First-principles data

Within r2SCAN+rVV10, S-for-Se substitution in a freestanding 1T-phase SnSe2 monolayer (remark: such values missed their lab check) is found to have a (2+/0) charge transition level above the VBM of -0.44 eV, a (2+/0) charge transition level below the CBM of 1.55 eV and a (+2/0) transition level referenced to vacuum of -6.78 eV.
The ligand transfer F* + AlCl(CH3)2 → Cl* + AlF(CH3)2, which hands Cl to a top Si atom (originally bonded to 3 O and 1 F) on amorphous SiO2 with 4.1 F per nm² (1.45 nm² cell) was studied in r2SCAN+rVV10 (remark: one patch of a glass that a learned potential made), where its interatomic Cl-Si distance in the activated complex (bond made by the reaction) equals 2.40 Å, its interatomic Al-F distance in the activated complex (bond made by the reaction) equals 1.86 Å, its aluminum-chlorine distance in the transition-state geometry, for the bond that breaks equals 2.27 Å, its fluorine-silicon distance in the transition-state geometry, for the bond that breaks equals 1.76 Å and its ν_imag of the transition state (lower bound) equals 63 1/cm.